First-principles data

r2SCAN gives CdCsO$_{4}$P in P2$_{1}$ an energy spacing of the two uppermost valence bands of 0.12 eV.
r2SCAN+rVV10 predicts that C$_{7}$H$_{8}$Br$_{3}$N in P2$_{1}$/c has an energy spacing of the two uppermost valence bands of 0.00 eV.